DFT results

At the r2SCAN level, CaIrGa₆ (space group P4/mmm) shows an Ir 5d electron count per atom (filled states) of 8.2, an EF-referenced center of mass of the occupied Ir 5d partial DOS of -2.89 eV, a Ga 4s electron count per atom (filled states) of 1.1, an EF-referenced center of mass of the occupied Ga 4s partial DOS of -6.75 eV, a Ga 4p electron count per atom (filled states) of 2.2 and an EF-referenced center of mass of the occupied Ga 4p partial DOS of -3.65 eV. At the r2SCAN+U level, K2ZnMnCl6 (space group R-3) shows an energy above hull (E_hull) of 37 meV per atom and a mass density of 2.82 g/cc. As measured, CsB3O5 (P212121) has an optical gap of 7.42 eV (absorption edge). At the HSE06 level, cesium triborate (CsB₃O₅) (space group P2₁2₁2₁) shows a calculated electronic band gap of 7.21 eV. According to r2SCAN, lanthanum dioxymonocyanamide (La₂O₂(CN₂)) (space group P6₃/mmc) has an average volume of lanthanum atoms by Bader partitioning of 19.5 Å³, an average volume of carbon atoms by Bader partitioning of 8.4 Å³, an average volume of oxygen atoms by Bader partitioning of 15.0 Å³ and an average volume of nitrogen atoms by Bader partitioning of 19.4 Å³. At the r2SCAN level, Ta6FeAl (space group Pm-3) shows a logarithmic volume derivative of the magnetic moment of 2.54 and a bulk modulus of 187 GPa. At the r2SCAN level, MgPt₂In₃ (space group Pmc2₁) shows a density of states at the Fermi energy including spin-orbit interaction of 0.25 per eV per atom. According to r2SCAN+rVV10, C₉H₁₂ClN₃O₄ (space group P1̄) has a dNN(H–Cl) of 2.09 angstrom. At the r2SCAN level, W3Ni2N (space group P4132) shows a calculated electronic band gap of 0.00 eV.